{"formula": "HfO₂ with the monoclinic P21/c structure, Al acceptors on 6.25% of the cation sublattice, O-site vacancies (1.56%) providing charge compensation", "case": "in-plane cell vectors of the polar phase's (001) plane scaled by -3% biaxial strain, own orientation of lowest energy, one special quasi-random Hf₃₀Al₂O₆₃ cell", "xc": "GGA-PBEsol", "remark": "not checked against measurements", "pseudocubic short-axis length [Å]": 4.848, "length of the middle pseudocubic axis [Å]": 5.062, "max(apc, bpc, cpc) [Å]": 5.375}
{"formula": "HfO₂ with the monoclinic P21/c structure, Sr acceptors on 6.25% of the cation sublattice, O-site vacancies (3.12%) providing charge compensation", "case": "in-plane cell vectors of the polar phase's (111) plane scaled by +2% biaxial strain, own orientation of lowest energy, one special quasi-random Hf₃₀Sr₂O₆₂ cell", "xc": "GGA-PBEsol", "remark": "not checked against measurements", "pseudocubic short-axis length [Å]": 4.982, "length of the middle pseudocubic axis [Å]": 5.149, "max(apc, bpc, cpc) [Å]": 5.299}
{"formula": "tetragonal (P42/nmc) ZrO2 with Ba on 3.12% of the cation sites and compensating vacancies on 1.56% of the O sites", "case": "clamped to the polar phase's (001) plane at +1% biaxial strain, in its own lowest orientation, one quasi-random Zr31BaO63 cell", "xc": "r²SCAN", "remark": "not checked against measurements; the tetragonal cell is distorted, and is tetragonal only on average", "pseudocubic short-axis length [Å]": 5.116, "length of the middle pseudocubic axis [Å]": 5.125, "max(apc, bpc, cpc) [Å]": 5.361}
{"formula": "antipolar o-ZrO₂ (Pbca) with 3.12% Mg cation substitution compensated by 1.56% vacancies on the O sublattice", "case": "in-plane cell vectors of the polar phase's (111) plane scaled by +3% biaxial strain, own orientation of lowest energy, one special quasi-random Zr₃₁MgO₆₃ cell", "xc": "r²SCAN+rVV10", "remark": "not checked against measurements", "pseudocubic short-axis length [Å]": 5.111, "length of the middle pseudocubic axis [Å]": 5.146, "max(apc, bpc, cpc) [Å]": 5.329}
{"formula": "HfO₂ with the monoclinic P21/c structure, Gd acceptors on 12.5% of the cation sublattice, O-site vacancies (3.12%) providing charge compensation", "case": "in-plane cell vectors of the polar phase's (001) plane scaled by 0% biaxial strain, own orientation of lowest energy, one special quasi-random Hf₂₈Gd₄O₆₂ cell", "xc": "LDA", "remark": "not checked against measurements", "pseudocubic short-axis length [Å]": 5.024, "length of the middle pseudocubic axis [Å]": 5.198, "max(apc, bpc, cpc) [Å]": 5.257}
{"formula": "magnesium-doped tetragonal ZrO₂ (space group P42/nmc) with Mg on 6.25% of its cation sites and compensating vacancies on 3.12% of its O sites", "case": "in-plane cell vectors of the polar phase's (001) plane scaled by -2% biaxial strain, own orientation of lowest energy, one special quasi-random Zr₃₀Mg₂O₆₂ cell", "xc": "r²SCAN+rVV10", "remark": "not checked against measurements", "pseudocubic short-axis length [Å]": 4.966, "length of the middle pseudocubic axis [Å]": 5.134, "max(apc, bpc, cpc) [Å]": 5.181}
{"formula": "t-HfO₂ (space group P42/nmc) with 12.5% Ta on the cation sublattice and 3.12% compensating cation vacancies per cation site", "case": "fully relaxed Hf₂₇Ta₄O₆₄ supercell, one special quasi-random structure", "xc": "r²SCAN", "remark": "not checked against measurements; the tetragonal cell is distorted, and is tetragonal only on average", "pseudocubic short-axis length [Å]": 5.048, "length of the middle pseudocubic axis [Å]": 5.065, "max(apc, bpc, cpc) [Å]": 5.214}
{"formula": "lanthanum-doped tetragonal Hf₀.₇₅Zr₀.₂₅O₂ (space group P42/nmc) with La on 12.5% of its cation sites and compensating vacancies on 3.12% of its O sites", "case": "fully relaxed Hf₂₁Zr₇La₄O₆₂ supercell, one special quasi-random structure", "xc": "r²SCAN", "remark": "not checked against measurements; the tetragonal cell is distorted, and is tetragonal only on average; nearer to cubic than to tetragonal", "pseudocubic short-axis length [Å]": 5.162, "length of the middle pseudocubic axis [Å]": 5.177, "max(apc, bpc, cpc) [Å]": 5.182}
{"formula": "monoclinic (P21/c) Hf0.5Zr0.5O2 with Y on 12.5% of the cation sites and compensating vacancies on 3.12% of the O sites", "case": "clamped to the polar phase's (111) plane at +2% biaxial strain, in its own lowest orientation, one quasi-random Hf14Zr14Y4O62 cell", "xc": "GGA-PBEsol", "remark": "not checked against measurements", "pseudocubic short-axis length [Å]": 5.007, "length of the middle pseudocubic axis [Å]": 5.140, "max(apc, bpc, cpc) [Å]": 5.333}
{"formula": "m-HfO₂ (space group P21/c) with substitutional Gd at 12.5% and Ti at 6.25% of cation sites plus charge-compensating vacancies at 3.12% of O sites", "case": "fully relaxed Hf₂₆Gd₄Ti₂O₆₂ supercell, one special quasi-random structure", "xc": "GGA-PBEsol", "remark": "not checked against measurements", "pseudocubic short-axis length [Å]": 5.150, "length of the middle pseudocubic axis [Å]": 5.208, "max(apc, bpc, cpc) [Å]": 5.276}
{"formula": "Si-doped m-HfO₂ (P21/c), 9.38 cat% Si", "case": "fully relaxed Hf₂₉Si₃O₆₄ supercell, one special quasi-random structure", "xc": "LDA", "remark": "not checked against measurements", "pseudocubic short-axis length [Å]": 5.010, "length of the middle pseudocubic axis [Å]": 5.046, "max(apc, bpc, cpc) [Å]": 5.265}
{"formula": "tetragonal ZrO₂:Gd,Ta (P42/nmc, 6.25% Gd and 6.25% Ta relative to all cations)", "case": "fully relaxed Zr₂₈Gd₂Ta₂O₆₄ supercell, one special quasi-random structure", "xc": "GGA-PBEsol", "remark": "not checked against measurements", "pseudocubic short-axis length [Å]": 5.081, "length of the middle pseudocubic axis [Å]": 5.096, "max(apc, bpc, cpc) [Å]": 5.187}
{"formula": "neodymium-doped tetragonal ZrO₂ (space group P42/nmc) with Nd on 12.5% of its cation sites and compensating vacancies on 3.12% of its O sites", "case": "fully relaxed Zr₂₈Nd₄O₆₂ supercell, one special quasi-random structure", "xc": "r²SCAN", "remark": "not checked against measurements", "pseudocubic short-axis length [Å]": 5.158, "length of the middle pseudocubic axis [Å]": 5.161, "max(apc, bpc, cpc) [Å]": 5.210}
{"formula": "HfO₂ in the orthorhombic Pbcn structure with 3.12% Sn substitution on the cation sublattice", "case": "fully relaxed Hf₃₁SnO₆₄ supercell, one special quasi-random structure", "xc": "r²SCAN", "remark": "not checked against measurements", "pseudocubic short-axis length [Å]": 4.902, "length of the middle pseudocubic axis [Å]": 5.221, "max(apc, bpc, cpc) [Å]": 5.739}
{"formula": "non-polar orthorhombic (Pbcn) HfO2 with Ce on 12.5% of the cation sites, with the dopants filling adjacent cation planes in turn, normal to the polar phase's a axis", "case": "Hf₂₈Ce₄O₆₄ supercell, zero stress", "xc": "r²SCAN", "pseudocubic short-axis length [Å]": 4.973, "length of the middle pseudocubic axis [Å]": 5.261, "max(apc, bpc, cpc) [Å]": 5.751}
{"formula": "tetragonal (P42/nmc) Hf0.5Zr0.5O2 with Y on 6.25% of the cation sites and compensating vacancies on 1.56% of the O sites", "case": "clamped to the polar phase's (001) plane at -2% biaxial strain, in its own lowest orientation, one quasi-random Hf15Zr15Y2O63 cell", "xc": "r²SCAN", "remark": "not checked against measurements", "pseudocubic short-axis length [Å]": 4.965, "length of the middle pseudocubic axis [Å]": 5.141, "max(apc, bpc, cpc) [Å]": 5.172}